HfZrAg2Ge4 in P4mm
functional: r²SCAN
unscreened plasma energy of free electrons: 4.47 eV
least unscreened plasma energy over polarisations: 3.62 eV
lowest plasmon: 15.57 eV
plasmonic quality −ε1/ε2 at 633 nm: 0.08
sunlight absorbed by an opaque piece: 40 %
daylight through a 10 nm film: 19 %

HfNi7 in Fm-3m, no. 225
functional: r²SCAN
unscreened plasma energy of free electrons: 3.62 eV
lowest plasmon: 11.80 eV
plasmonic quality −ε1/ε2 at 633 nm: 0.27
sunlight absorbed by an opaque piece: 37 %
daylight through a 10 nm film: 24 %
mean interband ε2 from 800 to 2500 nm: 53